{"compound": "Sb2TaVO8", "space_group": "Cm", "method": "r²SCAN", "enthalpy of formation [eV per atom]": -2.21}
{"compound": "TaCoNi₂", "space_group": "I4̄m2, tetragonal", "method": "GGA-PBEsol", "enthalpy of formation [eV per atom]": -0.30}
{"compound": "SrYZn₂Ga₂", "space_group": "P3̄m1, trigonal", "method": "MACE-MPA-0 (machine-learned potential)", "enthalpy of formation [eV per atom]": -0.51}
{"compound": "ordered Ta₂.₇₅Nb₀.₂₅Cr", "space_group": "Pm3̄m, cubic", "method": "PET-OMat-S (machine-learned potential)", "enthalpy of formation [eV per atom]": 0.08}
{"compound": "SnSi3C2Ge2", "space_group": "P3m1", "method": "GGA-PBEsol", "enthalpy of formation [eV per atom]": 0.43}
{"compound": "PbBrI", "space_group": "P6̄2m, hexagonal", "method": "AM05", "enthalpy of formation [eV per atom]": -0.93}
{"compound": "CeSn₃S₈", "space_group": "Pm3̄m, cubic", "method": "GGA-PBEsol", "enthalpy of formation [eV per atom]": -0.38}
{"compound": "Zn₃RuOs₂F₁₈", "space_group": "P3, trigonal", "method": "LDA", "remark": "doubtful: it includes the strain energy of another functional's geometry", "enthalpy of formation [eV per atom]": -1.99}
{"compound": "ordered Hf₀.₇₅Zr₀.₂₅S₂", "space_group": "Cm, monoclinic", "method": "PET-OMAD-S+D3(BJ) (machine-learned potential)", "enthalpy of formation [eV per atom]": -1.70}
{"compound": "ordered Ge₀.₃₇₅Sn₀.₃₇₅Si₀.₂₅", "space_group": "Cm, monoclinic", "method": "r2SCAN+rVV10", "remark": "doubtful: it includes the strain energy of another functional's geometry", "enthalpy of formation [eV per atom]": 0.06}
{"compound": "BaIrS₂", "space_group": "Cmcm, orthorhombic", "method": "mBEEF", "remark": "doubtful: it includes the strain energy of another functional's geometry", "enthalpy of formation [eV per atom]": -1.16}
{"compound": "Cs₂K₄I₅Br", "space_group": "Amm2, orthorhombic", "method": "MS-PBEl", "remark": "doubtful: it includes the strain energy of another functional's geometry", "enthalpy of formation [eV per atom]": -1.63}
{"compound": "Nb₂FeB₂", "space_group": "P4/mbm, tetragonal", "method": "OFR2", "enthalpy of formation [eV per atom]": -0.66}
{"compound": "LaBiO2IBr", "space_group": "Imm2", "method": "vdW-DF-C09", "remark": "doubtful: it includes the strain energy of another functional's geometry", "enthalpy of formation [eV per atom]": -2.29}
{"compound": "MgGa₂Al₂", "space_group": "I4/mmm, tetragonal", "method": "PET-OMat-S (machine-learned potential)", "enthalpy of formation [eV per atom]": -0.02}
{"compound": "Ca₂Pd₆Ga", "space_group": "C2/m, monoclinic", "method": "BEEF-vdW", "enthalpy of formation [eV per atom]": -0.65}